Simulation summary

- Ti3WN4 in Cmm2: PBEsol ΔEf -1.42 eV/atom
- CrGeS2 in R-3m, on the lattice of CrSnS2: HSE06 theoretical band gap Eg 0.00 eV
- ordered Ga0.5Al0.5N in Pmc21, -3% biaxial strain in the (001) plane: PBEsol on HSE06 bands + spin-orbit coupling orientation-averaged electron mobility at 300 K 879.5 cm² V⁻¹ s⁻¹, mean electron mobility in the plane of strain at 300 K 858.3 cm² V⁻¹ s⁻¹, cross-plane electron mobility (normal to the strained plane, 300 K) 922.0 cm² V⁻¹ s⁻¹, 300 K hole mobility μp, avg. over crystal directions 53.42 cm² V⁻¹ s⁻¹, 300 K average hole mobility in the plane of the applied strain 67.03 cm² V⁻¹ s⁻¹, p-type carrier mobility at 300 K, perpendicular to the plane of applied strain 26.20 cm² V⁻¹ s⁻¹ [expt.: Ga0.5Al0.5N (alloy, P63mc): electron mobility 74 cm²/(V s) (film, 4.4e+18 carriers per cm³, n-type, Si-In co-doped); Ga0.5Al0.5N (alloy, wurtzite, P63mc): hole mobility 2.7 cm²/(V s) (film, 2.2e+17 carriers per cm³, p-type, Mg-doped, on AlN/sapphire template)]
- InCuSb in Fmmm: MACE-MPA-0 (machine-learned potential) ΔEf 0.09 eV/atom
- Na2TeBr3Cl3 in Cm: HSE06 average electron effective mass 1.13 mₑ
- RuPdP in P4/nmm: r²SCAN+rVV10 ΔEf -0.51 eV/atom
- TlPdTiLi in F-43m: SCAN mh* (harmonic average over directions) 0.830 mₑ
- Nb2Cu4TlKS8 in Pm, -1% biaxial strain in the (100) plane: r2SCAN energy difference ΔE with respect to the unstrained lattice 0.699 meV atom⁻¹, ⟨σ∥⟩ (tension positive) -0.491 GPa
- Ga4PAs2Sb in P-4m2: GFN1-xTB (tight binding) K0 60 GPa
- Ba2HFBr2 in P-4m2: vdW-DF2 ΔEf -2.61 eV/atom
- CdMg5Se6 in Cm: HSE06 cell volume per atom 26.8 Å³ per atom
- Sn2Be2PAs3 in C2, +1.5% biaxial strain in the (001) plane: HSE06 longest Be bond length in the first coordination shell 2.302 angstrom, (001) out-of-plane strain -0.924 %